Calculations on Cd5Sn3Se8 (R-3m) (+3% biaxial strain in the (0001) plane, other dimensions held) with r2SCAN yield a N(E) within ~0.4 eV of E<sub>F</sub> of 0.145 states/eV per atom, a strain-induced change in total energy of 18.34 meV per atom and a ⟨σ<sub>∥</sub>⟩ (tension positive) of 3.736 GPa.